When Se for Ge in plane 1 (site 3, with 1 Ti, 2 Ge and 1 Si as neighbours) at a contact of amorphous Ti0.33(Si,Ge)0.67 on Si0.5Ge0.5, sample 2 is calculated with PET-MAD (a learned potential, unrelaxed), the ΔE_seg (bulk reference) is -1.34 eV.